First-principles data

With r2SCAN+rVV10, we obtain for the reaction Sn-O + NH3 → Sn-NH2 + H-O of one molecule with one Sn-O bond in ZnSnO₃ in the amorphous state (reacted structure, one 2.04 Å bond chosen as representative, attacked Sn (6 O), leaving O (2 Sn, 1 Zn, at 127° and 128° to the bond)) (remark: a learned potential made the glass; other bonds change too) a distance from the attacked Sn to the leaving O of 3.44 Å, a distance from the attacked Sn to the molecule's N of 2.25 Å, a distance from the molecule's N to the transferred H of 2.66 Å and a distance from the leaving O to the transferred H of 1.00 Å.